We ran PBEsol on tetragonal CdCoO₂ in P4/mmm and found that its net magnetic moment is 0.75 μB per atom.

When tetragonal Sc₂IrRuCo₄C₂ in I4/mmm is calculated with SOGGA, the net magnetic moment is 0.10 μB per atom.

We ran PBEsol on tetragonal Lu₂MnIr₄As₃ in P-4m2 (remark: not the ground state) and found that its net magnetic moment is 0.18 μB per atom.

We ran PBEsol on triclinic CuFeBr₂I₂ in P1 (under biaxial strain of -2% in the (010) plane) and found that its net magnetic moment is 0.00 μB per atom.

When trigonal CoAu₂NiIn in P3m1 (in the unit cell of CoAu₂AgIn) is calculated with PBEsol, the net magnetic moment is 0.31 μB per atom.

We ran TM on cubic MoFe₄Au in F-43m (under biaxial strain of +2% in the (001) plane) (remark: doubtful) and found that its net magnetic moment is 1.11 μB per atom.

We ran HSE06 on tetragonal Pb₂MnNSb in P4/mmm (remark: not the ground state) and found that its net magnetic moment is 0.94 μB per atom.

We ran r2SCAN on orthorhombic ZrTiMn₂Co₂ in Imm2 (remark: doubtful) and found that its net magnetic moment is 0.75 μB per atom.